the aqueous oxidation of the Si-Ge bond of SiH2-Ge on an edge of a ten-atom cage cut from silicon and capped with H, as on a (100) face, with Si elsewhere (a cluster model of SiGe) by peracetic acid, 3 further explicit waters, etchant at 1 mol/L, one-step oxidation by ωB97M-V/SMD//B3LYP-D4 (remark: this method missed its lab check; a structure keeps a stray imaginary mode) -> electronic energy of the transition state relative to the separated reactants (Ge-O forms, Si-O forms, Si-Ge breaks, O-O breaks and H transfer) 67.6 kJ/mol